{"formula": "SiMe3(NHSiMe3) adsorbed on α-cristobalite SiO2(101) with 4.9 Si-CH3 per nm²", "case": "coverage 0.61 per nm², intact", "xc": "r2SCAN+rVV10", "remark": "not checked against measurements", "electronic adsorption energy ΔE_ads, exothermic negative [eV]": -0.47}
{"formula": "ClF3 adsorbed on fluorinated monoclinic HfO2(001), with 7.6 bridging F per nm²", "case": "coverage 0.95 per nm², intact", "xc": "HSE06-D3//r2SCAN+rVV10", "remark": "not checked against measurements; one of several forms of this termination; the surface is metastable, as it has a lower form; at best metastable, as a reacted form is lower in r2SCAN+rVV10", "electronic adsorption energy ΔE_ads, exothermic negative [eV]": -0.72}
{"formula": "1-methoxy-2-methyl-2-propanol adsorbed on hydroxylated α-Al2O3(0001), with 15.3 bridging OH per nm²", "case": "coverage 0.73 per nm², intact", "xc": "HSE06-D3//r2SCAN+rVV10", "remark": "not checked against measurements", "electronic adsorption energy ΔE_ads, exothermic negative [eV]": -1.03}
{"formula": "MoCl₅ adsorbed on Mo(110) with an H precoverage of 10.7 nm⁻²", "case": "1.12 nm² cell", "xc": "rev-vdW-DF2", "remark": "this method missed its lab check on clean surfaces; the layer rearranges into a higher form than its reference, and a lower one may exist; an adsorbed state may be short-lived; it may split as it lands; a ligand has nearly left the adsorbed molecule", "adsorbate binding energy (negative = attractive) [eV]": -4.79, "adsorption energy penalty vs. the clean surface (positive = weaker binding) [eV]": 1.54}
{"formula": "AlEt3 adsorbed on hydroxylated rutile SnO2(110), with 4.7 terminal OH and 4.7 bridging OH per nm²", "case": "coverage 0.78 per nm², intact", "xc": "RPBE-D3//r2SCAN+rVV10", "remark": "not checked against measurements; the gap nearly closes, so it's sensitive to the cell and method; depends on the slab's thickness; counts from the monomer, though the vapour can be largely dimers; at best metastable, as a reacted form is lower in r2SCAN+rVV10", "electronic adsorption energy ΔE_ads, exothermic negative [eV]": -1.25}
{"formula": "MoF₃ on Si-terminated Mo₃Si(110)", "xc": "optB88-vdW//rev-vdW-DF2", "remark": "the same calculation in rev-vdW-DF2 missed its lab check", "adsorbate binding energy (negative = attractive) [eV]": -3.72, "reaction energy of formation from solid molybdenum, gaseous HF and gaseous H₂ [eV]": -2.55}
{"formula": "Rh(acac)(CO)2 adsorbed on Rh(111) precovered with 6.4 CH3 per nm²", "case": "1.57 nm² cell, acac: acetylacetonate", "xc": "RPBE//rev-vdW-DF2", "remark": "the same calculation in rev-vdW-DF2 missed its lab check on clean surfaces", "adsorbate binding energy (negative = attractive) [eV]": -0.24, "adsorption energy penalty vs. the clean surface (positive = weaker binding) [eV]": 0.44}
{"formula": "CH₃ on bare C54-phase TiSi₂(001)", "case": "coverage 0.64 per nm², intact", "xc": "optB88-vdW", "remark": "not checked against measurements; the thin slab distorts; the surface is metastable, as it has a lower form", "electronic adsorption energy ΔE_ads, exothermic negative [eV]": -2.31}
{"formula": "MeOH adsorbed on a free monolayer of MoS2, with one top S in 16 missing", "case": "coverage 0.72 per nm², intact", "xc": "rev-vdW-DF2//r2SCAN+rVV10", "remark": "not checked against measurements", "electronic adsorption energy ΔE_ads, exothermic negative [eV]": -0.28}
{"formula": "CHCCHCO adsorbed on Co(0001)", "xc": "optB88-vdW//rev-vdW-DF2", "remark": "the same calculation in rev-vdW-DF2 missed its lab check", "adsorbate binding energy (negative = attractive) [eV]": -3.68, "E_f [CH₄(g)/H₂O(g)/H₂(g) reference] [eV]": 4.75}
{"formula": "SiH₄ on bare La₂O₃(0001) in its hexagonal polymorph", "case": "coverage 0.83 per nm², intact", "xc": "RPA@PBEsol//r2SCAN+rVV10", "remark": "not checked against measurements", "electronic adsorption energy ΔE_ads, exothermic negative [eV]": -0.37}
{"formula": "AlMe3 adsorbed on AlN(10-10), with one NH2 on each top Al and one H on each top N", "case": "coverage 1.08 per nm², intact", "xc": "RPBE-D3//r2SCAN+rVV10", "remark": "not checked against measurements; counts from the monomer, though the vapour can be largely dimers", "electronic adsorption energy ΔE_ads, exothermic negative [eV]": -1.32}
{"formula": "H₂ bound to the silicon-terminated (101̄1) face of hexagonal-phase MoSi₂", "xc": "rev-vdW-DF2", "remark": "this method missed its lab check", "adsorbate binding energy (negative = attractive) [eV]": -0.06}
{"formula": "NEt3 adsorbed on amorphous Si2N2O with 1.7 NH2, 3.4 OH and 3.4 NH per nm²", "case": "coverage 0.85 per nm², intact", "xc": "r2SCAN+rVV10", "remark": "not checked against measurements; one small patch, and a learned potential made the glass; the surface is metastable, as it has a lower form", "electronic adsorption energy ΔE_ads, exothermic negative [eV]": -0.86}
{"formula": "PH₃ adsorbate on Si(111) with a complete Si–H termination layer", "case": "coverage 0.87 per nm², intact", "xc": "RPA+rSE@PBEsol//r2SCAN+rVV10", "remark": "not checked against measurements", "electronic adsorption energy ΔE_ads, exothermic negative [eV]": -0.13}
{"formula": "AlCl3 adsorbed on chlorinated rutile TiO2(110), with 2.6 terminal Cl and 2.6 bridging Cl per nm²", "case": "coverage 0.87 per nm², intact", "xc": "r2SCAN+rVV10 in VASP", "remark": "not checked against measurements; depends on the slab's thickness; counts from the monomer, though the vapour can be largely dimers", "electronic adsorption energy ΔE_ads, exothermic negative [eV]": -1.78}
{"formula": "acetylacetone (enol) adsorbed on bare In0.5Ga0.5As(110)", "case": "coverage 0.69 per nm², intact", "xc": "RPBE-D3//r2SCAN+rVV10", "remark": "the same calculation in r2SCAN+rVV10 missed its lab check; the alloy is an ordered stand-in", "electronic adsorption energy ΔE_ads, exothermic negative [eV]": -0.71}
{"formula": "H₂O on β-Si₃N₄(0001) with 6.0 F and 6.0 NH per nm²", "case": "coverage 0.67 per nm², intact", "xc": "CCSD(T)-corrected RPA+rSE//r2SCAN+rVV10", "remark": "not checked against measurements", "electronic adsorption energy ΔE_ads, exothermic negative [eV]": -0.39}
{"formula": "SiCl₃F* on Si-terminated PtSi(011) (setting with b < a < c)", "xc": "optB88-vdW//rev-vdW-DF2", "remark": "the same calculation in rev-vdW-DF2 missed its lab check", "adsorbate binding energy (negative = attractive) [eV]": -0.49, "E_form using HF, SiH₄, HCl and H₂ gases as references [eV]": -4.26}
{"formula": "CF₃COOH on an initially clean (100) surface of TiN", "case": "coverage 0.86 per nm², intact", "xc": "rev-vdW-DF2", "remark": "the same calculation in r2SCAN+rVV10 missed its lab check; at best metastable, as a reacted form is lower in r2SCAN+rVV10", "electronic adsorption energy ΔE_ads, exothermic negative [eV]": -1.47}
{"formula": "HF on Ir(111)", "xc": "optB88-vdW//rev-vdW-DF2", "remark": "the same calculation in rev-vdW-DF2 missed its lab check", "adsorbate binding energy (negative = attractive) [eV]": -0.19}
{"formula": "adsorbed ScBr₃ on Sc–Si-terminated ScSi(010) (lattice constants ordered c < a < b)", "xc": "r2SCAN+rVV10//rev-vdW-DF2", "remark": "the same calculation in rev-vdW-DF2 missed its lab check; the program warned about an electronic state", "adsorbate binding energy (negative = attractive) [eV]": -4.27, "reaction energy of formation from solid scandium, gaseous HBr and gaseous H₂ [eV]": -8.91}
{"formula": "SiH₃Br on Si-terminated Mo₅Si₃(110)", "xc": "r2SCAN+rVV10//rev-vdW-DF2", "remark": "the same calculation in rev-vdW-DF2 missed its lab check", "adsorbate binding energy (negative = attractive) [eV]": -1.48, "E_f [SiH₄(g)/HBr(g)/H₂(g) reference] [eV]": -2.25}
{"formula": "H₂O on pristine rutile-type GeO₂(110)", "case": "coverage 0.93 per nm², intact", "xc": "ωB97M-V//r2SCAN+rVV10", "remark": "depends on the slab's thickness", "electronic adsorption energy ΔE_ads, exothermic negative [eV]": -1.40}
{"formula": "CH₄ on an initially clean (111) surface of Cu₂O", "case": "coverage 0.81 per nm², intact", "xc": "HSE06-D3//r2SCAN+rVV10", "remark": "distant slab atoms move, so it may depend on the cell's size; the surface is metastable, as it has a lower form", "electronic adsorption energy ΔE_ads, exothermic negative [eV]": -0.39}
{"formula": "CH3I adsorbed on Si-terminated NiSi2(111)", "xc": "r2SCAN+rVV10//rev-vdW-DF2", "remark": "the same calculation in rev-vdW-DF2 missed its lab check", "adsorbate binding energy (negative = attractive) [eV]": -0.40, "E_f [CH₄(g)/HI(g)/H₂(g) reference] [eV]": 0.33}
{"formula": "Ti(CH3)Cl3 adsorbed on Al-terminated γ-TiAl(110)", "xc": "RPBE//rev-vdW-DF2", "remark": "the same calculation in rev-vdW-DF2 missed its lab check", "adsorbate binding energy (negative = attractive) [eV]": -1.13, "reaction energy to form it from solid titanium and gaseous CH₄, HCl and H₂ [eV]": -3.95}
{"formula": "Si(OEt)4 adsorbed on bare β-Ga2O3(010)", "case": "coverage 0.73 per nm², intact", "xc": "RPBE-D3//r2SCAN+rVV10", "remark": "not checked against measurements; the surface is metastable, as it has a lower form; a bond of the surface opens", "electronic adsorption energy ΔE_ads, exothermic negative [eV]": -2.69}
{"formula": "Mo(CO)6 adsorbed on a free monolayer of WSe2", "case": "coverage 0.66 per nm², intact", "xc": "r2SCAN+rVV10", "remark": "not checked against measurements", "electronic adsorption energy ΔE_ads, exothermic negative [eV]": -0.37}
{"formula": "SiH4 adsorbed on hydroxylated MgO(111), with 13.1 bridging OH per nm²", "case": "coverage 1.09 per nm², intact", "xc": "HSE06-D3//r2SCAN+rVV10", "remark": "not checked against measurements", "electronic adsorption energy ΔE_ads, exothermic negative [eV]": -0.29}
{"formula": "GaCl₃* on bixbyite In₂O₃(111) fluorinated to 10.1 F per nm²", "case": "coverage 0.56 per nm², intact", "xc": "HSE06-D3//r2SCAN+rVV10", "remark": "not checked against measurements; one of several forms of this termination; counts from the monomer, though the vapour can be largely dimers; a bond of the surface opens", "electronic adsorption energy ΔE_ads, exothermic negative [eV]": -2.24}
{"formula": "AlCl3 adsorbed on Ge(100)-(2×1), with one Cl on each dimer atom", "case": "coverage 0.78 per nm², intact", "xc": "r2SCAN+rVV10", "remark": "not checked against measurements; counts from the monomer, though the vapour can be largely dimers", "electronic adsorption energy ΔE_ads, exothermic negative [eV]": -0.83}